Calculations on N substituting for O (site 2 of 2) in GeSiO4 (space group C2221) (1 in 16) with PBE (remark: doubtful) yield a highest spin magnetic moment among all atomic sites of 0.564 μ_B.
With PBEsol0, we obtain for Sc6YGaN8 (space group P-1) (remark: doubtful: it includes the strain energy of another functional's geometry) an enthalpy of mixing ΔH_mix from the C2/m end members Sc₃YN₄ and Sc₃GaN₄ of 22.03 meV per atom.
Calculations on germanium-site bismuth (next to 2 Ge, 2 Ni and 4 Pd) in PdNiGeSi (space group Pm, No. 6) (1 in every 8 substituted) with PBEsol yield an energy of substitution of 1.5 eV.
With PBEsol, we obtain for W substituting for Ta in alpha-Ta2C (space group P-3m1) (1 in 18) an energy of substitution of 0.8 eV.